{"formula": "Ge5Te7", "sg": "C2/m", "case": "on the lattice of Ge5Se7", "xc": "DFT (r2SCAN)", "mean distance to the nearest neighbour [Å]": 2.708, "mean distance from the Te site to its first shell of neighbours [Å]": 2.752}